Simulation summary

WReS4 [P-1, #2], isolated sheet, 1 ML
functional: HSE06+D3(BJ)
conduction band minimum below the vacuum level: 5.63 eV

Ba2Bi2NiTe2O12 [R-3]
functional: HSE06
formation energy from the elements: -1.64 eV/atom

TiRh3In2 [Cmmm, #65]
functional: MACE-MPA-0 (machine-learned potential)
formation energy from the elements: -0.59 eV/atom

Au6AgSn5 [Pm, #6], neutral vacant Sn site (Va_Sn) (site 1 of 5), 24-atom supercell, elemental reference states
functional: PBEsol
ΔE_f: 1.30 eV

Ga2SiGeO6 [P31m, #157]
functional: SCAN+rVV10
formation energy from the elements: -2.13 eV/atom

Hf4CuZn3 [P4/mmm, #123], neutral vacant Hf site (Va_Hf) (14-fold site), 32-atom supercell, elemental reference states
functional: SevenNet-0 (machine-learned potential)
ΔE_f: 1.84 eV

Ba3GeO [Pnma], (100) surface, 11.3 Å film
functional: SOGGA
remark: doubtful: it includes the strain energy of another functional's geometry
E_surf: 0.48 J m-2

In3GaPSb3 [R3m], (11-20) surface, 4.4 Å film
functional: PBEsol
conduction band minimum below the vacuum level: 3.76 eV

Ti10CuSb5 [C2], neutral Ti vacancy (15-fold site), 32-atom cell
functional: r2SCAN+SOC
near-Fermi-level density of states (DOS, window half-width ≈ 0.4 eV): 0.896 states/eV per atom

Pt2AuAg3 [P-3m1, #164], (0001) surface, 7.1 Å thick film
functional: GAM
remark: doubtful: it includes the strain energy of another functional's geometry
E_surf: 0.66 J m-2

Ru4BeSn7 [Cm, #8], closely spaced impurity pair
functional: HSE12s
near-Fermi-level density of states (DOS, window half-width ≈ 0.4 eV): 0.425 states/eV per atom

CdSn2S3 [I4/mmm, #139]
functional: LDA
near-Fermi-level density of states (DOS, window half-width ≈ 0.4 eV): 0.089 states/eV per atom

KHO [P21/c, #14], (010) surface, 7.9 Å thick film
functional: HSEsol
calculated band-gap energy: 4.29 eV

MgYScAl [F-43m, #216], substitutional Ca on the Y site (Ca_Y), 1 in every 8 substituted
functional: HSE12s
near-Fermi-level density of states (DOS, window half-width ≈ 0.4 eV): 0.523 states/eV per atom

DyPtGa [Pnma, #62]
functional: HSE06
calculated band-gap energy: 0.00 eV

TaMnRuGa [F-43m, #216]
functional: PBEsol
bulk modulus B: 242 GPa

Ta2Ni5 [C2/c, #15], neutral Ta self-interstitial (Ta_i), Ni-rich environment, 28 atoms per supercell
functional: MACE-MPA-0 (machine-learned potential)
ΔE_f: 6.20 eV

MgPtCuIn [F-43m, #216], substitutional Co on the Cu site (Co_Cu), 1 in every 8 substituted
functional: HSE06
substitution energy: -0.18 eV

MoNi2Si3 [R3m, #160], (11-20) surface, 7.5 Å thick film
functional: HSE06
remark: doubtful: it includes the strain energy of another functional's geometry
E_surf: 1.96 J m-2

zircon scandium orthovanadate, (110) surface, 12.0 Å thick film
functional: PBEsol
ionization potential (IP): 7.77 eV

Ag3Cu2 [P4/nmm, #129]
functional: PBEsol
lowest zone-center optical phonon frequency (negative if imaginary): 43.44 cm-1

Ca2MgHg3O6 [C2/m, #12]
functional: PBEsol
static relative permittivity: 8.2

SrScIn [P4/nmm, #129]
functional: r2SCAN+SOC
formation energy from the elements: -0.45 eV/atom

MgCu5 [R32]
functional: r2SCAN
formation energy from the elements: 0.00 eV/atom

CaY2Cu [P4/mmm, #123], neutral vacant Cu site (Va_Cu), 32-atom supercell, elemental reference states
functional: PBEsol
ΔE_f: 1.16 eV

In2Al2BAs2P3 [Cm, #8]
functional: r2SCAN
formation energy from the elements: -0.36 eV/atom

Sc2HfSiO7 [Cm, #8], neutral vacant Hf site (Va_Hf), 44-atom supercell
functional: r2SCAN
net spin magnetisation per cell: 4 μ_B
largest atomic spin magnetic moment: 0.829 μ_B

Sr6Ga9Al13Zn2 [C2, #5], dopant pair: middle
functional: HISS
near-Fermi-level density of states (DOS, window half-width ≈ 0.4 eV): 0.188 states/eV per atom

In6Ga2TeSe7 [Cm, #8], isolated sheet, 2 layers thick
functional: TM
calculated band-gap energy: 1.27 eV

Mg7In2Ga [P3m1, #156], neutral vacant Mg site (Va_Mg) (next to 4 In and 6 Mg), 70-atom supercell
functional: BEEF-vdW
near-Fermi-level density of states (DOS, window half-width ≈ 0.4 eV): 0.380 states/eV per atom

Ti2VSn, (110) slab, ≈12-Å-thick layer, indices in the ordered crystal's lattice basis
functional: PBEsol
lattice parameter along the a axis: 4.662 angstrom
b-axis lattice constant: 6.061 angstrom
mean distance to the closest neighbouring atom: 2.672 angstrom
z_max − z_min of the atomic positions: 10.03 angstrom

ZrCo4P2 [P42/mnm, #136]
functional: PBEsol
lattice parameter along the a axis: 6.815 angstrom
lattice constant c: 3.492 angstrom
mass per unit volume: 7.963 g/cm3
mean distance to the closest neighbouring atom: 2.274 angstrom
minimum interatomic distance: 2.209 angstrom